Calculated properties

Within M11, CsRbNa2BrCl3 (Cm) is found to have a calculated bandgap energy of 9.64 eV. Within vdW-DF3-opt1, HfTaCd (#129) (keeping the HfTaAg lattice) is found to have a DOS near EF (about ±0.2 eV) of 0.699 states/eV per atom. Within LDA (VWN), Y₃Co₂Ga (#123) (under biaxial strain of -1.5% in the (001) plane) is found to have a DOS near EF (about ±0.2 eV) of 0.656 states/eV per atom, a spin polarisation of the electronic states near the Fermi level of 5.70 % and a maximum site-projected spin moment of 0.579 Bohr magnetons. Au₂MgSiSe₂Te₂ (#5) (keeping the Au₂CdSiSe₂Te₂ lattice) was studied in PBEsol, where its average distance from each atom to its closest neighbor equals 2.485 Å and its average distance from the Mg site to its 4 nearest neighbors equals 2.791 Å. La2InFeO6 (R-3) was studied in LDA (remark: not the ground state; doubtful), where its hole conductivity effective mass (directional harmonic mean) equals 1.040 m0. Within PBEsol+DMFT, MoSeTe (#156) is found to have a calculated bandgap energy of 0.00 eV. Within r2SCAN, In₃Al₂P₃Sb₂ (#44) is found to have an electron effective mass of 0.10 m0. NiPt5Fe2 (I4/mmm) was studied in PBEsol, where its lowest optical phonon frequency at Γ (imaginary shown as negative) equals 60.93 cm-1. Within HSE06, half-Heusler ScPtSb (under biaxial strain of -2% in the (110) plane) is found to have a calculated lowest direct bandgap of 1.352 eV. Within PET-OMAD-S (machine-learned potential), Ge2SeTe (R-3m) is found to have a ΔEf of -0.16 eV atom⁻¹. Cs2ThCl4I2 (C2/m) was studied in PBEsol, where its θD^el equals 93.68 K. Within PBEsol+D3(BJ), MgIn₄As₄Se (#160) is found to have a ΔEf of -0.32 eV atom⁻¹.